First-principles data

r2SCAN+rVV10 gives SnZnS2 (P6_3mc) a lowest optical phonon at the zone centre (negative if imaginary) of 27.44 cm⁻¹.